According to rev-vdW-DF2, Al(C2H5)(acac) adsorbed on the Al/Ru-terminated (110) surface of RuAl (acac: acetylacetonate) has a shortest bond from adsorbate Al to surface Ru of 2.50 Å, a shortest bond from adsorbate Al to surface Al of 2.78 Å, a shortest bond from adsorbate C to surface Ru of 2.19 Å, a shortest bond from adsorbate H to surface Ru of 1.84 Å, a shortest bond from adsorbate C to surface Al of 2.52 Å and a shortest bond from adsorbate O to surface Al of 1.94 Å. At the r2SCAN meta-GGA level, an O atom (bonded to 3 Ga; 3.14 Å from the defect) at interstitial H (charge -1; as H on metal; nearest metals Ga at 1.6 Å, Ga at 2.3 Å, Ga at 2.4 Å, Ga at 2.8 Å and Ga at 3.0 Å) in amorphous In-Ga mixed oxide with a molar In-to-Ga ratio of 1:5 (remark: not checked against measurements; a learned potential made the glass; usually not the lowest form at this charge; without the cell's charged background, about 0.2 eV higher per unit of positive charge; with the core hole its sign may differ) shows an initial-state O 1s binding-energy shift (relative to its element's mean in the defect-free film) of -0.65 eV and an initial-state O 1s binding-energy shift (relative to the same atom without the defect) of 0.02 eV. According to r2SCAN on r2SCAN+rVV10 geometries, a free-standing (111) film of 6 cation layers cut from cubic (fluorite, Fm-3m) CeO2 (1×2 cell, bare, doped with 2 Gd for Ce and 1 O vacancy per 102 Å² cell, dopants in the middle layers) (remark: not checked against measurements) has a solution energy (taking up bixbyite Gd2O3 and giving off fluorite CeO2) of 0.280 eV per Gd and a magnitude of the change on doping in the vacuum-level step of 0.11 eV. According to HSE06 on r2SCAN+rVV10 geometries, Hf0.5Zr0.5O2 with the monoclinic P21/c structure, Sr acceptors on 3.12% of the cation sublattice, O-site vacancies (1.56%) providing charge compensation (εxx = εyy = -3% referred to the polar phase's (001) plane, this phase's own lowest-energy orientation, one SQS realization, Zr16Hf15SrO63) (remark: not checked against measurements) has an energy relative to the polar Pca21 film of -37.4 meV per formula unit. According to r2SCAN meta-GGA, heavily cadmium-doped germanium (Fd-3m, 3.12% of sites substituted, 1.4×10²¹ cm⁻³) (periodic charge-neutral doping, pristine r2SCAN lattice constants, SOC not included, using the L-valley conduction band edge) (remark: not checked against measurements) has a shift of the valence band edge on doping (aligned at the host's cores) of 0.424 eV, a spectral weight kept by the valence band edge of 79 %, a share of the valence band edge on Cd of 7.7 %, a shift of the conduction band edge on doping (aligned at the host's cores) of 0.147 eV, a spectral weight kept by the conduction band edge of 86 % and a share of the conduction band edge on Cd of 0.9 %. At the HSE06 hybrid DFT level, Ti on Hf's site next to a vacancy of O in HfO2 (Pca21) (charge +1, spin 1/2, on the O site with 4 Hf at a mean 2.18 Å, about C1 symmetry, nucleus: Hf with 7 O at 2.03 to 2.26 Å, 3.36 Å from the atom with the most spin) (remark: the electron may be partly the host's own) shows a net spin on the atom (in its Voronoi cell) of 0.003 electrons and a net d spin on the atom (in its PAW sphere) of 0.002 electrons. According to binary-encounter-Bethe (BEB) theory on G0W0 levels//ωB97X-D3(BJ), gaseous AlMe(NHMe) (name: methyl(methylamido)aluminium) (remark: not checked against measurements) has a total electron-impact ionization cross section at 50 eV of 12.3 Å², a total electron-impact ionization cross section at 70 eV of 12.6 Å², a total electron-impact ionization cross section at 100 eV of 12.0 Å², a total electron-impact ionization cross section at 200 eV of 9.19 Å², a total electron-impact ionization cross section at 500 eV of 5.25 Å² and a total electron-impact ionization cross section at 1000 eV of 3.15 Å². At the DFT (PBEsol) level, rocksalt CaO with 1 Ca replaced by Be in a supercell of 16 formula units (R3m phase, no external stress, a ≤ b ≤ c in pseudocubic notation) (remark: the same calculation in PBEsol on the r2SCAN+rVV10 structure missed its lab check) shows an optical permittivity along a of 3.79, an optical permittivity along b of 3.79 and an optical permittivity along c of 3.79. At the level of a mean-field microkinetic model on rev-vdW-DF2 (worse than guessing on published processes), thermal ALD, film: Ti5Si3, starting surface: Ti5Si3(0001), mixed Si/Ti termination, pulse sequence: TiCl4, SiH4 (doses: 10 Pa for 2 s then 100 Pa for 10 s, with 5 s purges) (remark: this model missed its lab check; some by-products' volatility is assumed; no growth of Ti5Si3; that may be false, as this functional puts deposition too far uphill) shows a net Si growth per cycle (200 °C) of 0.11 atoms/nm² and a net Ti growth per cycle (200 °C) of 0.058 atoms/nm². At the ωB97M-V//ωB97X-D3(BJ) level, the pre-reaction complex of the gas-phase protolysis Ti(CH3O)Br3 + CH3OH → Ti(CH3O)2Br2 + HBr (total electron spin 0) (remark: not checked against measurements) shows an enthalpy at 298 K relative to the separated reactants of -56.7 kJ/mol. According to r2SCAN meta-GGA, Si on Ga's site with added H near the interface of Si3N4 on the polar faces of GaN (depth 5.9 Å in the GaN, Ga-polar (0001) face against Si3N4, interface 1) (remark: one site in one model; the passivant doesn't stay bonded at the defect; the same calculation in HSE06 missed its lab check) has a transition level above valence band of GaN (+2/0) of 1.84 eV. According to PBEsol on r2SCAN+rVV10 geometries, perovskite BaTiO3 with 2 Ba replaced by Nd and 2 Ti by Al in a supercell of 8 formula units (one quasirandom supercell, relaxed to zero stress, Cm, pseudocubic axes chosen so that a ≤ b ≤ c) (remark: this method missed its lab check) has an optical permittivity along a of 5.97, an optical permittivity along b of 5.83 and an optical permittivity along c of 5.83. At the LAK with a full core hole on r2SCAN geometries level, an O atom (neighbours Ga at 1.91 Å (which has 4 O), Ga at 2.06 Å (5 O), In at 2.24 Å (6 O), In at 2.30 Å (5 O); 2.44 Å from the defect) at an O vacancy (charge 0; the missing O was bonded to 2 In and 1 Ga; nearest metals In at 1.9 Å, In at 2.1 Å, Ga at 2.1 Å, In at 3.4 Å and In at 3.5 Å) in amorphous In-Ga mixed oxide with a molar In-to-Ga ratio of 3:1 (broadened by 1 eV, energy scale aligned to the experimental peak of ZnO) (remark: not checked against measurements; a learned potential made the glass; it may ionize in a larger cell) shows a peak cross-section of the O K-edge absorption (1st of 5 peaks) of 0.72 Mb, a peak cross-section of the O K-edge absorption (2nd of 5 peaks) of 0.83 Mb, a peak cross-section of the O K-edge absorption (3rd of 5 peaks) of 0.86 Mb, a peak cross-section of the O K-edge absorption (4th of 5 peaks) of 0.40 Mb and a peak cross-section of the O K-edge absorption (5th of 5 peaks) of 0.37 Mb. At the PW6B95-D3(BJ)//ωB97X-D3(BJ) level, the gas-phase protolysis Ru(MeCp)2 + CH3OH → Ru(CH3O)(MeCp) + MeCpH (MeCpH: 1-methylcyclopentadiene) (remark: the same calculation in ωB97M-V missed its lab check on transition metals' reaction enthalpies) shows a reaction enthalpy at 298 K of 255.9 kJ/mol. According to r2SCAN+rVV10, Hf0.25Zr0.75O2 with the monoclinic P21/c structure, Sc acceptors on 12.5% of the cation sublattice, O-site vacancies (3.12%) providing charge compensation (fully relaxed Zr21Hf7Sc4O62 supercell, one special quasi-random structure) has a density of 6.467 g/cm³ and an effective polar phonon frequency of 350 cm-1. According to r2SCAN molecular dynamics, one impact of a neutral 15 eV Ar atom on restructured amorphous Si3N4 with fluorine and NH (incidence angle 0° from the normal, aiming point displaced 0.1 Å from the centre of the widest gap between the outermost atoms, closest approach of the incident line 0.24 Å to H 1.7 Å down and 0.37 Å to N 2.5 Å down from the top, substrate temperature 0 K) (remark: one trajectory, not a mean; a learned potential made the glass) has a greatest depth of the Ar (below the host's highest atom, negative above it) of 1.93 Å, a closest approach of the projectile to any F atom of 2.28 Å, a closest approach of the projectile to any H atom of 1.63 Å, a closest approach of the projectile to any N atom of 1.96 Å and a closest approach of the projectile to any Si atom of 2.42 Å.